Computed values

[LAK on r2SCAN geometries] amorphous InGaZnO4, Ga atom (bonded to 4 O at 1.82 to 1.92 Å), defect-free, quenched sample 3 (remark: such values missed their lab check; a learned potential made the glass): gallium-71 quadrupolar coupling C_Q = 24.9 MHz
[rev-vdW-DF2] CH2N adsorbed on Ru(10-11): net Bader charge of the adsorbate = -0.60 e, change in work function due to adsorption of one adsorbate per 0.93 nm² = -0.37 eV, harmonic ν_max of the adsorbate = 3079 cm^-1
[transition-state theory on r2SCAN+rVV10] amorphous Al2O3 with 7.2 OH per nm², bis(ethylcyclopentadienyl)ruthenium adsorbed on a full inhibitor layer of butylphosphonic acid (bound by BuPO3H2 + OH* → PC4H10O3* + H2O; 5.4 per nm²), 1.11 nm² cell (remark: not checked against measurements; one patch of a glass that a learned potential made; the reference layer relaxed to a lower form; the slab has a lower form; with estimated vibrations): Arrhenius activation energy Ea,des for desorption of the intact molecule, T = 250 °C = 0.62 eV, log10 of the pre-exponential factor for molecular desorption in s⁻¹ at 250 °C = 18.2, log10 of the first-order rate constant for molecular desorption in s⁻¹ at 150 °C = 10.8, log10 of the first-order rate constant for molecular desorption in s⁻¹ at 250 °C = 12.3
[ωB97M-V/SMD//B3LYP-D4] the second intermediate in the aqueous cleavage of the Ga-As bond of Ga(OH)2(H2O)-AsH2 (a cluster model of GaAs) by HBr, 3 further explicit waters, etchant at 1 mol/L, its parts already together, a path on which the metal first binds the new group; at this point: with the bond whole and a new group other than water on the metal: Ga-As Wiberg bond order (bond to the leaving group) = 0.71, IAO partial charge of the central Ga = 0.97 e, IAO partial charge of the leaving arsenic atom = 0.42 e, Wiberg bond order of the new Ga–Br bond = 0.89
[r2SCAN on HSE06 geometries] alpha-quartz SiO2 (P3221), Fe on Si's site, charge 0, spin 2, about C2 symmetry: total spin-up minus spin-down population of the Fe atoms = 3.31 electrons, total spin-up minus spin-down population of the O atoms = 0.63 electrons, total spin-up minus spin-down population of the Si atoms = 0.06 electrons
[HSE] Si-I, substitutional iodine (I_Si), with the pure elements as reservoirs (remark: not checked against measurements): defect formation enthalpy with the Fermi energy at midgap = 3.77 eV, preferred defect charge q with the electron chemical potential at mid-gap = 1 e, charge-state +2 formation energy (EF at the VB maximum) = 2.79 eV, charge-state +1 formation energy (EF at the VB maximum) = 3.20 eV, charge-state 0 formation energy (EF at the VB maximum) = 4.19 eV
[r2SCAN+rVV10] rs-GaN with 12.5 cation% Mg and 12.5 cation% Hf, stress-free, one quasi-random Ga36Mg6Hf6N48 cell (remark: this method missed its lab check): total energy difference with respect to the wurtzite phase = 494.5 meV per formula unit
[PBEsol (partly with r2SCAN force constants) + T-matrix and Boltzmann transport] rock-salt MgO, phosphorus substitutional on magnesium (P_Mg), charge +1, no free-carrier scattering, 1e20 defects/cm³ (remark: the same calculation in r2SCAN missed its lab check on dopants that give free carriers; the defect's scattering is probably a little low): kL (T = 200 K) = 61.1 W/m-K, kL (T = 400 K) = 31.3 W/m-K, kL (T = 600 K) = 20.8 W/m-K
[optB88-vdW//rev-vdW-DF2] Co(CO)3(a) → Co(CO)2(a) + CO(a), CoAl(110), Al/Co termination (remark: this method puts whole depositions too far uphill): reaction energy for separately adsorbed reactants and products = -0.62 eV
[r2SCAN with HSE06 band edges] β-Si3N4, interstitial palladium (Pd_i) (remark: a lower state may be missing): no-phonon line energy for electron trapping by the defect in charge state +1 = 3.97 eV, reorganisation energy λ for electron capture by a centre of charge +1 = 0.99 eV, average phonon energy for electron capture in charge state +1 = 62 meV, classical energy barrier to non-radiative electron capture by the defect in charge state +1 = 2.23 eV, full width at half maximum of the emission band at room temperature for electron capture at charge +1 = 0.64 eV
[rev-vdW-DF2 on r2SCAN+rVV10 geometries] one Al atom on free-standing pristine monolayer 1T-HfSe2 (remark: the same calculation in r2SCAN+rVV10 missed its lab check; may not be converged): energy of the transition state for crossing the sheet, with the free atom as zero = 0.15 eV
[LDA] polar o-HfO2 with 3.12% of the cations replaced by Mg and 1.56% of the O sites left vacant as compensation, (001) film at -2% biaxial strain, one quasi-random Hf31MgO63 cell, uniform polarization reversal with the polar and spacer layers swapping roles (remark: the same calculation in r2SCAN+rVV10 missed its lab check; real films switch at far lower fields): ideal coercive field from the steepest point of the switching energy profile, forward = 15.5 MV/cm, intrinsic coercive field for backward switching, from the steepest slope of the energy path = 13.9 MV/cm